## pristine ruthenium (0001) substrate, P atom (bonded to 3 Ru of the surface) of reacted PCl3 (split into P (on Ru) and 3 × Cl (on Ru)), surface concentration Γ = 0.99 nm⁻²
r2SCAN+rVV10 results
remark: other products may be lower
d_min(P_ads–Ru_surf): 2.28 angstrom
d_max(P–Ru) to the surface: 2.29 angstrom
height along the surface normal, measured from the adsorbate-free slab's topmost heavy atom: 1.6 angstrom